Simulation summary

Ga3Zn2Ag [Fddd, #70]
functional: DFT (r2SCAN)
nearest neighbours (Ag–Ga): 2.53 Å
nearest neighbours (Zn–Ga): 2.53 Å

CuC10N3H9Cl2 [C2]
functional: r²SCAN+rVV10
nearest neighbours (N–H): 1.02 Å
nearest neighbours (C–H): 1.08 Å
nearest neighbours (C–N): 1.34 Å
nearest neighbours (Cu–N): 1.95 Å
nearest neighbours (Cu–Cl): 2.24 Å

La2MgCu3Ge4 [P-4m2]
functional: DFT (r2SCAN)
nearest neighbours (Cu–Ge): 2.43 Å
nearest neighbours (Mg–Ge): 2.62 Å
nearest neighbours (La–Ge): 3.25 Å

Cu2Ca2Ge3 [Cmcm, #63]
functional: DFT (r2SCAN)
nearest neighbours (Ge–Ge): 2.45 Å
nearest neighbours (Cu–Ge): 2.47 Å
nearest neighbours (Ca–Ge): 2.99 Å

Al3Ga2PdMg3 [P-62m, #189]
functional: DFT (r2SCAN)
nearest neighbours (Pd–Al): 2.59 Å
nearest neighbours (Ga–Al): 2.63 Å
nearest neighbours (Mg–Pd): 2.74 Å

claudetite (As2O3) [P21/c]
functional: r²SCAN+rVV10
nearest neighbours (As–O): 1.78 Å

CsNaFe9(PO4)6F2 [P-1]
functional: r²SCAN+U
nearest neighbours (P–O): 1.52 Å
nearest neighbours (Fe–O): 1.99 Å
nearest neighbours (Fe–F): 2.15 Å
nearest neighbours (Na–O): 2.50 Å
nearest neighbours (Cs–O): 3.14 Å

BiRu6Y12 [Im-3, #204]
functional: DFT (r2SCAN)
nearest neighbours (Ru–Ru): 2.40 Å
nearest neighbours (Y–Ru): 2.68 Å
nearest neighbours (Y–Bi): 3.55 Å